Ga2Co [P4/mmm]; r²SCAN; incompressibility 133 GPa
ReMo3Sc17O36 [P1]; r²SCAN; formation energy from the elements -3.4 eV/atom
delafossite CuYO2 [R-3m]; HSE; theoretical minimum direct band gap 4.02 eV; theoretical fundamental gap including spin–orbit effects 3.92 eV; crystal density 5.00 g/cm³; energy relative to the most stable decomposition products -16 meV atom⁻¹ [expt.: CuYO2 (phase not stated): optical gap = 3.5 eV]
Bi8In7AlO24 [P1]; r2SCANh; formation energy from the elements -1.6 eV/atom